Computed values

When ZnGePAs (R3m) (at 4 GPa) is calculated with PET-OMat-S (machine-learned potential), the lowest zone-center optical phonon frequency (negative if imaginary) is 59.40 cm⁻¹.
When Cd3ZnS3Te (R3m, rhombohedral) is calculated with Stillinger-Weber (force field), the shear modulus (VRH average) is 34.01 GPa, the E_Hill is 86.15 GPa, the C11 is 109.6 GPa, the C12 is 41.25 GPa, the C13 is 34.78 GPa and the C33 is 113.2 GPa.